Computed values

According to r²SCAN+rVV10//rev-vdW-DF2, NH2NH(ads) → NH2(ads) + NH(ads) on Ru(10-15) (remark: not checked against measurements) has a reaction energy with each species adsorbed separately of -2.01 eV. According to harmonic transition-state theory on optB88-vdW//rev-vdW-DF2, the splitting of surface-bound C6H6 into surface-bound cyclo[CCHCHCHCHCH] and one H adatom on the (111) face of copper (remark: the same calculation in rev-vdW-DF2 missed its lab check on barriers) has a log10 of the forward rate constant in s⁻¹ at 200 °C of -3.6, a log10 of the forward rate constant in s⁻¹ at 300 °C of -0.8, a log10 of the forward rate constant in s⁻¹ at 400 °C of 1.2, a log10 of the reverse rate constant in s⁻¹ at 300 °C, per site at unit coverages of 7.9 and a common logarithm of the reaction probability per molecule striking the surface from the gas at 300 °C of -10.2. At the PBEsol on HSE06 geometries level, the Va_Zn-N_O complex in wurtzite ZnO in P6_3mc, hexagonal (charge -2, spin 1/2, about Cs symmetry, nucleus: Zn with 1 N at 1.90 Å and 3 O at 1.98 to 2.03 Å, 1.9 Å from the atom with the most spin, mean of 2 alike) shows an eQV_zz/h (⁶⁷Zn) of -21.1 MHz and a N↑ − N↓ in the atom's Voronoi cell of 0.022 electrons. According to r²SCAN+rVV10+SOC, substitutional NO on the Se site in a freestanding 2H-MoSe2 monolayer (remark: the same atoms are lower as another defect; such values missed their lab check) has a (0/+1) level relative to the valence band maximum of -0.11 eV, a (0/+1) level's depth below the conduction band minimum of 1.57 eV, a (+1/0) transition level referenced to vacuum of -5.59 eV, a (-1/0) level relative to the valence band maximum of 0.81 eV, a (-1/0) level's depth below the conduction band minimum of 0.66 eV and a (0/-1) transition level referenced to vacuum of -4.67 eV. According to DFT (r2SCAN), the (112) twin in MnP-type NiSi has a r_max of interstitial sites (site centre to nearest nucleus) of 2.06 Å. According to one-shot HSE06 on r²SCAN+rVV10 orbitals and geometries, a free-standing (010) slab of antipolar orthorhombic (Pbca) ZrO2 with 4 cation layers (Miller indices referred to a 10.1 × 5.3 × 5.1 Å cell, clean surface) (remark: not checked against measurements) has an E_surf (mean of both faces) of 1.51 J/m², an energy with respect to the bulk monoclinic (P21/c) phase of 658.1 meV per cation and a parent bulk phase energy with the monoclinic (P21/c) bulk set to zero of 54.5 meV per cation. According to ωB97M-V//ωB97X-D3(BJ), gaseous Ru(C6H6)(C4H6) (name: (benzene)(butadiene)ruthenium) has a change in cation energy upon geometry optimization from the neutral structure of -0.59 eV. According to rev-vdW-DF2, atomic O adsorbed on bare β-Mo2N(001) (coverage 0.69 per nm²) (remark: the same calculation in r2SCAN+rVV10 missed its lab check; the surface is metastable, as it has a lower form) has an Ead (negative values indicate attraction to the surface) of -6.31 eV and an E_ads (vs. ½ O2) of -3.23 eV. According to r²SCAN+rVV10, tetragonal (P42/nmc) ZrO2 with Co on 3.12% of the cation sites and compensating vacancies on 1.56% of the O sites (stress-free, one quasi-random Zr31CoO63 cell) (remark: not checked against measurements) has a pseudocubic short-axis length of 5.081 Å, an intermediate pseudo-cubic cell parameter of 5.081 Å and a longest pseudocubic lattice parameter of 5.186 Å. At the rev-vdW-DF2 level, the splitting of an adsorbed H2 molecule into 2 H adatoms on Cl-precovered Rh(111), Cl coverage 4.0 nm⁻² (in-plane cell area 1.01 nm²) (remark: not checked against measurements) shows a reaction energy with each species adsorbed separately of -0.32 eV. At the transition-state theory on rev-vdW-DF2//r²SCAN+rVV10 level, the reaction Si2H6(g) → Si2H5* + H* (dissociative adsorption) at the two atoms of one dimer (bare Si and bare Si) on clean Si0.5Ge0.5(001)-2×1, strained to the lattice of Si (−2.0%) (2.36 nm² cell) (remark: r2SCAN+rVV10 missed its lab check on barriers; one random arrangement of the alloy) shows a log10(rate/s⁻¹) per free site from the gas at 1 Torr, 400 °C of 2.7, a log10(rate/s⁻¹) per free site from the gas at 1 Torr, 600 °C of 2.4, a log10(rate/s⁻¹) per free site from the gas at 1 Torr, 800 °C of 2.2, a log10(rate/s⁻¹) per free site from the gas at 1 Torr, 1000 °C of 2.1, a base-10 logarithm of the rate constant (s⁻¹) at 400 °C, with the adsorbed state as the initial state of 10.2 and a base-10 logarithm of the rate constant (s⁻¹) at 600 °C, with the adsorbed state as the initial state of 10.5. At the HSE06 on r²SCAN geometries level, an O atom (bonded to 2 In, 1 Ga and 1 Zn; 3.27 Å from the defect) at an O vacancy (charge +2; the missing O was bonded to 3 In and 1 Zn; nearest metals In at 2.1 Å, Zn at 2.1 Å, In at 2.3 Å, In at 2.7 Å and In at 3.3 Å) in a-In–Ga–Zn–O with cation ratio In:Ga:Zn = 2:1:2 (remark: such values missed their lab check; a learned potential made the glass; the sign means little, as η is near 1) shows a ¹⁷O quadrupole coupling constant (C_Q) of -1.46 MHz.